Simulation summary

With B2GP-PLYP-D3(BJ)//ωB97X-D3(BJ), we obtain for the gas-phase dissociative ionization e⁻ + SnH3(OiPr) → SnH2(OiPr)⁺ + H + 2 e⁻ (remark: not checked against measurements) a thermochemical threshold at 0 K of 10.12 eV. With ωB97M-V/SMD//B3LYP-D4 with no outer waters, we obtain for the aqueous conversion of [Zn(C7H5O2)(H2O)5]⁺ (octahedral, singlet, ligand bound by 1 carboxyl O) to [Zn(C7H5O2)(H2O)3]⁺ (trigonal bipyramidal, singlet, ligand bound by 2 carboxyl O) (balanced by liquid water; ligand, in any protonation state: benzoate) (remark: not checked against measurements) a standard Gibbs energy change at 25 °C of 5.2 kJ/mol. With r2SCAN+rVV10 on rescaled PBEsol geometries, we obtain for Ir(465) (Fm-3m) (unreconstructed, vicinal to (111)) (remark: not checked against measurements) a workfunction of 5.41 eV. As measured, Ir (fcc (A1), Fm-3m) has a work function of 5.4 eV. With HSE06 ΔSCF on r2SCAN geometries, we obtain for an O atom (neighbours Ga at 1.83 Å (which has 4 O), Ga at 1.89 Å (4 O), In at 2.20 Å (6 O)) in amorphous InGaZnO4 of low density (5.53 g/cm³) (defect-free, quenched sample 5) (remark: not checked against measurements; a learned potential made the glass) an E_B(O 1s) − ⟨E_B(O 1s, defect-free film)⟩ of 0.10 eV.